Simulation summary

CoPdSi2 (P21), (001)-oriented surface, thickness t = 9.3 Å; DFT (PBE); density of states within about 0.2 eV of the Fermi energy: 0.589 states/eV per atom
Sn2GeSiO8 (I-4); PBE+D3(BJ); computed maximum bandgap in the neighbourhood of the Fermi energy: 1.682 eV; computed HOMO-LUMO gap: 1.682 eV